Computed values

ZnxPt1−xO (x = 0.875) [P6_3mc], random mixed crystal | r2SCAN meta-GGA (remark: The cell didn't keep the structure that is given, since its atoms moved up to 1.1 Å from their sites, so its values are those of a distorted form) | mean sizes of spin moments in atomic spheres (Pt): 0.19 μB
GeAs2Te4 [R-3m], As–Ge antisite pair, charge: 0 | r2SCAN+rVV10 | energy to exchange two nearby atoms: 0.10 eV
Gd2ZrO5 [Cmcm] | r2SCAN meta-GGA | formation energy: -3.70 eV/atom
C6H4CsNO3 [P2_1/c], C vacancy defect (Vac_C), crystallographic site 4e, x/a = 0.49, y/b = 0.0, z/c = 0.66 | r2SCAN+rVV10 with HSE06 band edges | transition level above valence band (+1/0): 0.96 eV | transition level below conduction band (+1/0): 2.81 eV